DFT results

Calculations on SrPd2Ag10 (#69) with r2SCAN meta-GGA yield an ωp of 5.33 eV, a root-mean-square Fermi velocity of 8.28 ×10⁵ m/s, a product of resistivity and mean free path of 14.9 ×10⁻¹⁶ Ω m², a minimum plasma energy ħω_p of 5.20 eV, a largest principal value of ωp of 5.42 eV and a product of resistivity and electron mean free path along the most favourable axis of 14.0 ×10⁻¹⁶ Ω m².
Calculations on Ba2Mg3Ag (#166) with r2SCAN meta-GGA yield an ωp of 3.27 eV, a root-mean-square Fermi velocity of 3.73 ×10⁵ m/s, a product of resistivity and mean free path of 19.1 ×10⁻¹⁶ Ω m², a minimum plasma energy ħω_p of 3.16 eV, a largest principal value of ωp of 3.48 eV and a product of resistivity and electron mean free path along the most favourable axis of 16.5 ×10⁻¹⁶ Ω m².
Calculations on Sc2NiPt2 (Immm) with r2SCAN meta-GGA yield an ωp of 3.84 eV, a root-mean-square Fermi velocity of 3.23 ×10⁵ m/s, a product of resistivity and mean free path of 12.2 ×10⁻¹⁶ Ω m², a minimum plasma energy ħω_p of 3.03 eV, a largest principal value of ωp of 4.74 eV and a product of resistivity and electron mean free path along the most favourable axis of 8.22 ×10⁻¹⁶ Ω m².
With r2SCAN+rVV10, we obtain for SrLa2Te3 (#71) an ωp of 3.85 eV, a root-mean-square Fermi velocity of 6.19 ×10⁵ m/s, a product of resistivity and mean free path of 21.1 ×10⁻¹⁶ Ω m², a minimum plasma energy ħω_p of 3.22 eV, a largest principal value of ωp of 4.16 eV and a product of resistivity and electron mean free path along the most favourable axis of 18.2 ×10⁻¹⁶ Ω m².